First-principles data

InGaZnO₄ (amorphous), In atom (neighbours O at 2.12, 2.19, 2.20, 2.21 and 2.26 Å; H at 2.06 Å; nearest metal In at 3.22 Å; 2.06 Å from the defect) at interstitial H (charge -1; as H on metal; nearest metals In at 2.1 Å, In at 2.1 Å, Zn at 2.7 Å, Ga at 2.7 Å and In at 2.7 Å) / r²SCAN (remark: such values missed their lab check, which had only other elements; a learned potential made the glass; usually not the lowest form at this charge; the sign means little, as η is near 1) / ¹¹⁵In NQCC (C_Q) 136 MHz / quadrupolar asymmetry 0.98